Relaxed structures from a DFT study of an In vacancy near the interface of Al2O3 on cation-terminated In0.5Ga0.5As(001)

They can include metastable forms and reference structures, such as a clean host or a free molecule. Learned potentials proposed many of the starting structures, and made any amorphous part.

A periodic cell (Al116As96Ga56H4In55O196, charge -2, net moment 1 μB), relaxed in HSE06:
523
Lattice="11.849 11.7451 0 -11.849 11.7451 0 0.4268 0.5867 31.418" pbc="T T T"
In -5.332 5.66 0.045
In -5.342 17.401 0.044
Ga -2.764 3.141 0.09
O -3.979 10.586 0.135
O 7.869 10.584 0.136
In 0.503 11.841 0.114
In -11.339 11.859 0.106
Ga -2.774 14.881 0.084
Ga 2.679 3.333 0.261
In -0.437 6.627 0.287
Ga 2.678 15.064 0.258
In -0.438 18.356 0.284
In -5.708 11.8 0.473
In 6.141 11.796 0.477
Ga -8.914 9.171 0.862
Ga 2.932 9.166 0.863
Ga -2.878 9.276 0.861
Ga 8.966 9.27 0.858
As 4.39 4.766 1.546
As 4.405 16.496 1.533
As -1.589 4.724 1.669
As -4.197 13.553 1.663
As 7.656 13.553 1.663
As -1.585 16.448 1.664
As -4.303 7.467 1.781
As 1.547 7.48 1.838
As 1.705 13.42 1.846
As -4.316 19.211 1.78
As 1.557 19.213 1.824
As 1.691 1.703 1.858
As -1.292 10.771 1.9
As 10.561 10.771 1.884
As -7.408 10.631 2.032
As 4.435 10.632 2.032
In 0.049 14.945 3.149
In -5.912 15.019 3.087
In 5.948 15.021 3.097
In 0.063 3.269 3.163
Ga 3.098 6.103 3.232
Ga 9.045 12.118 3.236
Ga 3.113 17.829 3.213
Ga -2.928 6.097 3.294
In -5.822 8.977 3.32
In 6.004 8.971 3.317
Ga -2.82 12.114 3.252
Ga -2.945 17.815 3.265
In 0.103 20.858 3.32
In 0.101 9.121 3.356
Ga -8.829 12.108 3.416
Ga 3.011 12.092 3.439
As 7.662 10.541 4.634
As 1.704 16.363 4.643
As -1.52 1.857 4.726
As -4.308 4.634 4.71
As 1.669 4.705 4.711
As -7.492 7.594 4.744
As -1.552 7.622 4.726
As -4.19 10.544 4.654
As -7.382 13.571 4.733
As -1.51 13.557 4.746
As 4.487 13.554 4.729
As -4.315 16.37 4.704
As -1.523 19.319 4.685
As 4.334 7.612 4.771
As -10.151 10.546 4.801
As 1.68 10.568 4.835
In -5.797 12.008 6.133
In 6.071 12.005 6.139
In 0.116 17.856 6.125
In 0.059 0.323 6.166
Ga 3.042 3.248 6.186
Ga -2.891 3.256 6.222
In -5.842 6.149 6.198
In 5.989 6.139 6.175
In 0.088 6.248 6.242
Ga -8.8 9.082 6.247
Ga 8.983 9.073 6.151
Ga 3.039 14.937 6.198
Ga -2.914 14.952 6.197
Ga 3.034 9.123 6.295
Ga -2.815 9.183 6.256
In -0.049 11.953 6.286
As 1.68 1.76 7.64
As -4.232 7.622 7.624
As 7.608 7.615 7.622
As -7.399 10.561 7.643
As 4.473 10.591 7.649
As 10.334 10.557 7.62
As 1.684 13.438 7.629
As -1.493 16.413 7.621
As 4.404 16.417 7.646
As -1.521 4.729 7.663
As 4.398 4.699 7.663
As -4.231 13.447 7.654
As 7.619 13.479 7.655
As 1.668 19.33 7.65
As 1.651 7.733 7.801
As -1.327 10.312 7.847
Ga -2.799 11.896 9.016
In 0.087 3.247 9.105
Ga 3.043 6.177 9.141
In -5.815 9.072 9.112
In 6.009 9.07 9.109
Ga -8.791 12.025 9.09
Ga 8.984 12.011 9.121
In -5.833 14.94 9.09
In 0.085 14.901 9.093
In 6.005 14.949 9.113
Ga -2.856 17.885 9.075
Ga 3.048 17.87 9.116
In 0.065 20.82 9.088
Ga -2.81 6.255 9.185
Ga 2.99 11.93 9.159
As 1.527 10.247 10.233
As -1.32 7.827 10.334
As -4.226 4.698 10.545
As -10.186 10.55 10.543
As -1.493 13.404 10.548
As -4.211 16.412 10.547
As 1.649 4.73 10.593
As 4.456 7.582 10.601
As -4.21 10.519 10.57
As 7.616 10.53 10.578
As -7.436 13.493 10.568
As 4.399 13.467 10.552
As 10.357 13.487 10.578
As 1.658 16.416 10.558
As -1.502 19.335 10.575
As 4.429 19.323 10.571
Ga -2.812 8.94 11.932
Ga 2.947 9.097 11.879
In 0.149 11.809 11.873
Ga -2.865 3.248 12.017
Ga 3.025 3.242 11.99
In -0.015 6.269 11.965
Ga 8.966 9.039 12.034
In -5.785 12.025 11.987
In 6.035 12.046 12.016
Ga -2.829 14.924 11.983
Ga 3.025 14.935 11.995
Ga 3.013 20.784 11.969
In 6.072 6.128 12.06
In 11.94 12.008 12.056
In 0.097 17.875 12.066
In 6.048 17.872 12.066
As 4.382 10.496 13.328
As -7.444 10.511 13.352
As -1.527 10.458 13.433
As 1.624 13.459 13.393
As 1.662 1.811 13.482
As -1.472 4.68 13.509
As 4.429 4.655 13.481
As 1.665 7.635 13.496
As 10.324 10.495 13.494
As -4.215 13.531 13.472
As 7.627 13.545 13.481
As -1.483 16.372 13.524
As 4.408 16.385 13.476
As 1.666 19.377 13.543
As -4.183 7.569 13.553
As -4.185 19.315 13.581
Ga 3.069 11.998 14.733
Ga -8.769 12.009 14.755
Ga -2.834 12 14.847
Ga 3.04 6.131 14.9
In -5.843 9.122 14.854
In 5.972 9.13 14.855
Ga 8.986 12.037 14.89
Ga 3.058 17.85 14.928
Ga -2.832 6.054 15.047
In -0.031 8.988 14.995
In -5.861 14.931 14.974
In 0.099 14.904 15.016
In 5.972 14.934 14.984
In -0.033 20.741 15.039
In 0.082 3.244 15.053
Ga -2.814 17.791 15.06
As -10.25 10.7 16.219
As 1.592 10.691 16.204
As 7.444 10.748 16.294
As -4.388 10.751 16.287
As -7.328 13.225 16.327
As 4.509 13.212 16.318
As 4.498 7.564 16.363
As 4.507 19.311 16.362
As 1.769 4.702 16.471
As -1.476 13.326 16.459
As 10.373 13.362 16.47
As -4.205 16.277 16.522
As 7.637 16.277 16.52
As 1.756 16.409 16.452
As -1.451 7.443 16.649
As -1.449 19.183 16.666
Ga 2.895 9.05 17.399
Ga 2.903 20.79 17.404
Ga -3.086 9.098 17.48
Ga 8.757 9.099 17.483
Ga 3.081 14.645 17.626
Ga -8.769 14.66 17.623
In -5.434 6.441 17.781
In -5.44 18.188 17.778
In 0.411 0.517 17.99
In 0.421 12.249 17.985
Ga -2.968 14.553 17.982
Ga 8.865 14.568 17.994
O 1.543 7.987 18.166
O 1.545 19.725 18.161
In 0.479 6.19 18.266
In -5.747 12.132 18.256
In 6.094 12.135 18.259
In 0.503 17.915 18.261
O -4.459 8.148 18.385
O 7.388 8.148 18.387
O 1.632 2.127 18.586
O 1.633 13.865 18.59
O -3.992 13.234 18.922
O 7.851 13.235 18.925
O -7.504 15.076 18.949
O 4.344 15.074 18.95
H -2.216 3.699 19.027
H -2.193 15.427 19.012
O -9.005 10.002 19.09
O 2.842 10.01 19.089
O -3.076 10.145 19.112
O 8.772 10.146 19.113
O 3.402 6.019 19.518
O 3.395 17.761 19.518
Al 1.385 8.976 19.591
O -7.477 12.441 19.6
O 4.371 12.443 19.604
Al 1.383 20.711 19.59
Al -4.605 9.287 19.744
Al 7.241 9.288 19.746
O -6.094 10.245 19.67
O 5.753 10.246 19.674
O 0.739 4.632 19.752
Al 4.604 4.835 19.79
O 0.742 16.373 19.752
Al 4.601 16.579 19.79
O -5.757 17.573 19.782
O 6.088 17.574 19.783
O -0.303 9.35 19.856
O -0.186 11.775 19.913
O 11.661 11.775 19.916
O -0.304 21.093 19.852
Al 1.181 2.969 20.066
Al -1.633 10.633 20.113
Al 10.216 10.633 20.114
Al -7.778 10.784 20.135
Al 4.069 10.784 20.138
Al 1.182 14.708 20.068
O -0.034 6.968 20.469
O -0.026 18.714 20.468
Al -7.441 13.992 20.569
Al 4.407 13.993 20.574
Al -3.803 13.224 20.739
Al 8.043 13.223 20.742
O -0.344 2.502 20.831
O -0.342 14.246 20.835
O -5.539 13.957 20.897
O 6.308 13.957 20.902
Al 3.13 6.812 20.995
O 2.303 8.321 20.954
Al 3.13 18.555 20.997
O 2.304 20.064 20.955
O 2.629 2.938 21.088
O -2.242 12.233 21.104
O 9.605 12.233 21.106
O 2.629 14.681 21.091
Al 0.488 5.521 21.233
O -4.621 8.205 21.188
O 7.229 8.205 21.189
Al 0.49 17.265 21.233
Al -5.618 6.709 21.348
Al 6.231 6.709 21.346
Al -0.804 8.345 21.339
Al -0.802 20.089 21.337
O -2.225 9.536 21.402
O -7.061 15.769 21.377
O 4.786 15.77 21.378
O -2.223 21.278 21.401
O -3.241 14.841 21.496
O 8.606 14.841 21.499
Al -0.384 12.573 21.593
Al 11.463 12.576 21.597
O -8.626 10.63 21.795
O 3.222 10.63 21.796
Al -1.516 3.283 21.946
O -4.462 11.941 21.922
O 7.385 11.941 21.926
Al -1.515 15.028 21.948
Al -5.101 15.434 21.902
Al 6.748 15.435 21.907
O 2.151 5.663 21.987
O 4.587 6.931 21.981
O 2.152 17.406 21.988
O 4.587 18.674 21.982
O -0.855 4.913 22.226
O 4.343 12.949 22.175
O -7.504 12.95 22.171
O -0.854 16.658 22.225
O -4.878 17.185 22.347
Al 3.102 4.087 22.432
O -10.57 12.674 22.381
O 1.278 12.674 22.383
Al 3.103 15.831 22.434
O 6.969 17.185 22.35
O -1.919 7.394 22.471
Al -3.32 8.552 22.485
O 0.376 9.044 22.529
Al 2.192 9.256 22.465
O -1.917 19.137 22.47
Al -3.319 20.295 22.485
O 0.377 20.79 22.528
Al 2.193 21.002 22.466
Al -5.824 12.844 22.604
Al 6.024 12.844 22.608
Al -2.823 11.494 22.791
Al 9.024 11.494 22.793
Al -8.942 12.122 22.809
Al 2.906 12.12 22.814
O -0.938 11.437 22.995
O 10.91 11.436 22.997
O -0.808 2.345 23.273
O -0.808 14.095 23.279
O -5.278 14.442 23.35
O 6.569 14.443 23.354
Al -1.531 6.031 23.484
Al -1.528 17.774 23.484
O 1.641 3.749 23.608
O 2.918 8.106 23.627
O 1.643 15.494 23.611
O 2.919 19.85 23.628
O 4.188 4.766 23.692
O -3.262 9.963 23.652
O 8.588 9.962 23.652
O 4.189 16.51 23.694
Al 1.058 2.066 23.78
Al 3.838 6.568 23.792
O -4.214 7.692 23.829
Al -0.006 10.226 23.806
Al 1.056 13.812 23.782
Al 3.84 18.312 23.795
O -4.213 19.434 23.829
Al -0.006 21.971 23.806
Al -4.528 5.988 24.034
O -2.954 12.895 23.952
O 8.893 12.896 23.953
Al -4.52 17.729 24.03
O 1.824 10.33 24.062
O 1.824 22.074 24.063
O -2.86 5.183 24.245
O -2.857 16.924 24.243
O -0.068 6.361 24.444
O -5.631 12.211 24.375
O 6.218 12.211 24.379
O -9.02 13.034 24.354
O 2.829 13.032 24.358
O -0.065 18.105 24.444
Al -4.46 13.517 24.579
Al 7.388 13.517 24.583
Al 1.215 5.109 24.723
O 5.296 6.82 24.741
Al 1.217 16.854 24.726
O 5.301 18.565 24.74
Al -1.509 13.447 24.924
Al 10.34 13.446 24.922
Al 8.207 8.948 25.086
Al -3.642 8.95 25.085
Al 2.429 8.978 25.088
Al 2.43 20.722 25.088
O 0.271 1.461 25.235
O 2.656 5.946 25.244
O -0.793 9.57 25.233
O 0.271 13.206 25.237
Al -6.786 16.438 25.244
Al 5.064 16.431 25.246
O -5.022 16.549 25.24
O 6.827 16.547 25.242
O 2.659 17.691 25.247
O -0.792 21.313 25.233
O -5.465 9.56 25.395
O 6.385 9.559 25.395
O -2.345 7.579 25.553
O -2.344 19.323 25.552
Al -3.287 4.156 25.727
Al -0.421 7.776 25.703
Al -3.287 15.9 25.728
Al -0.42 19.52 25.703
O -1.582 3.376 25.811
O -1.582 15.122 25.816
Al -6.425 8.173 25.892
Al 5.423 8.173 25.892
Al -5.728 11.246 25.864
Al 6.121 11.244 25.867
Al -8.123 13.233 25.878
Al 3.726 13.229 25.882
O -3.974 14.271 26.032
O 7.875 14.271 26.036
O -7.208 14.807 25.966
O 4.643 14.803 25.968
O 1.272 8.321 26.207
O 3.753 8.768 26.21
O 1.272 20.066 26.209
O 3.753 20.512 26.211
O 1.06 4.317 26.31
O -2.068 12.265 26.301
O 9.782 12.264 26.3
O 1.062 16.062 26.312
O -7.23 11.842 26.539
O 4.62 11.838 26.543
O -3.226 9.718 26.675
O 8.624 9.717 26.676
Al -1.532 10.522 26.691
Al 10.318 10.521 26.691
Al 0.774 1.061 26.837
Al 0.775 12.805 26.838
O 4.544 5.387 26.906
O 4.548 17.13 26.907
Al 2.639 5.122 27.014
Al 2.642 16.867 27.017
Al -0.393 3.676 27.106
O -0.689 6.583 27.059
Al -2.452 6.675 27.059
O -5.261 7.491 27.087
O 6.587 7.492 27.087
O 0.282 11.189 27.062
O -9.423 13.248 27.119
O 2.426 13.247 27.122
Al -0.391 15.419 27.108
O -0.689 18.327 27.059
Al -2.453 18.419 27.059
O 0.282 22.934 27.062
O -4.862 12.069 27.221
O 6.988 12.069 27.223
O -3.127 5.078 27.259
O -3.131 16.825 27.258
Al -3.363 13.067 27.39
Al 8.489 13.065 27.39
Al 2.63 8.109 27.592
Al 2.63 19.854 27.594
Al -6.985 15.437 27.735
Al 4.867 15.435 27.737
O -0.263 2.075 27.879
O -0.264 13.817 27.88
O 1.942 6.47 27.978
Al -4.196 8.87 28.022
Al 7.653 8.869 28.023
O 1.943 18.215 27.979
Al 5.606 6.362 28.135
Al 5.61 18.105 28.136
O 3.117 3.828 28.205
O -0.998 9.47 28.203
O 3.12 15.573 28.207
O -0.998 21.217 28.206
O 4.186 7.584 28.41
O -5.77 9.723 28.435
O 6.08 9.725 28.437
Al -6.402 12.143 28.359
Al 5.447 12.14 28.362
O 4.186 19.327 28.411
Al 0.285 6.223 28.455
O -2.968 7.496 28.464
O -6.918 13.867 28.47
O 4.932 13.865 28.471
O -3.154 14.46 28.519
O 8.712 14.458 28.52
O -5.599 16.401 28.487
O 6.257 16.398 28.487
Al 0.285 17.966 28.454
O -2.967 19.241 28.463
Al 0.407 10.41 28.606
Al 0.406 22.159 28.608
O -0.067 4.509 28.693
O 2 9.539 28.681
Al -3.863 16.013 28.73
Al 7.994 16.01 28.732
O -0.067 16.252 28.695
O 1.999 21.287 28.683
Al -8.746 13.718 28.756
Al 3.102 13.717 28.761
O -2.572 12.118 28.865
O 9.277 12.115 28.865
O -8.107 11.921 29.137
O 3.743 11.919 29.142
Al -1.171 13.102 29.263
Al 10.672 13.11 29.261
Al -6.63 8.585 29.428
Al 5.219 8.586 29.428
Al -1.84 8.502 29.453
O -3.377 9.553 29.483
O 8.472 9.551 29.486
Al -1.839 20.245 29.454
O -0.382 7.212 29.683
O -0.026 11.744 29.736
O -0.381 18.955 29.681
O -0.027 23.497 29.735
O -5.653 7.134 29.76
O 6.194 7.134 29.76
Al -8.791 10.495 29.763
Al 3.058 10.492 29.763
Al -3.751 11.199 29.792
Al 8.098 11.198 29.792
O -5.314 12.049 29.841
O 6.536 12.05 29.845
O 1.737 2.134 29.916
O 1.733 13.876 29.915
Al 0.661 3.543 30.032
Al 0.658 15.283 30.034
O -3.533 4.779 30.45
O -3.541 16.526 30.449
O -0.942 2.681 30.557
O -7.644 9.398 30.582
O 4.206 9.396 30.583
O -0.948 14.423 30.554
H -7.709 15.005 30.704
H 4.135 14.997 30.692
O 1.509 4.652 31.074
O 1.507 16.392 31.078
O -1.41 8.808 31.179
O 2.175 10.785 31.248
O -1.415 20.542 31.184
O -9.67 10.797 31.251
